Within GFN1-xTB (tight binding), CN3Ti8 (space group C222, No. 21) is found to have a ΔH_mix relative to Ti2N (I41/amd) and Ti2C (I41/amd) of -9.039 meV atom⁻¹.